{"compound": "InAlBi2", "space_group": "I-42d", "system": "Sn substituting for In, 1 in 8", "method": "HSE06 hybrid DFT", "remark": "doubtful: it includes the strain energy of another functional's geometry", "substitution energy [eV]": 0.7}
{"compound": "ScAgTiS4", "space_group": "Imma", "system": "Ga substituting for Ti, 1 in 4", "method": "rMS-RPBEl", "remark": "doubtful: it includes the strain energy of another functional's geometry", "substitution energy [eV]": 3.3}